DFT results

| crystal | symmetry | case | method | remark | result |
|---|---|---|---|---|---|
| Na2LiRhH6 | Fm-3m | (110) surface, 5.1 Å film | r²SCAN | - | conduction band minimum below the vacuum level 1.80 eV |
| GeSiC | Cm | (010) facet, 9.9 Å thick layer | r²SCAN | doubtful: the cells may differ in a second way, such as a distortion that only some of them made, so their differences needn't come from the stated change | E_vac − E_F 4.81 eV |
| Ga2Al2N3As | P1 | Ge_{As} center (next to 1 Al and 3 Ga), 1 of 4 replaced | r²SCAN | - | ΔE_sub 0.92 eV |
| rhombohedral LaCuO3 | - | Co_{Cu} center, 1 of 8 replaced | GGA-PBEsol | - | density of electronic states g(E) within roughly 0.4 eV on either side of the Fermi level 0.330 states/eV per atom; degree of spin polarisation around E_F -26.42 %; total spin magnetic moment of the cell 1.975 μ_B; largest atomic spin magnetic moment 0.950 μ_B |
| In2GaP2As | P-3m1 | neutral Vac_{In} center, 24-atom cell, μ_i = μ_i(pure element) | GGA-PBEsol | - | defect formation energy 1.69 eV |
| LaO3 | Cmcm | - | DFT-LDA | - | calculated band gap E_g 0.00 eV |
| La2Pd6Al | - | (10-10) film, about 10 Å thick (on the ordered crystal's own axes), with Y for the outermost La | GGA-PBEsol | - | average nearest-neighbour interatomic distance 2.540 Å; height difference Δz between the highest and lowest atoms 7.862 Å; separation between a replacement atom and the closest atom in the rest of the thin film 2.761 Å |
| A15 Nb3Ir | - | Ga_{Ir} center, 6.25% Ga-doped | GGA-PBEsol | - | density of electronic states g(E) within roughly 0.4 eV on either side of the Fermi level 0.750 states/eV per atom |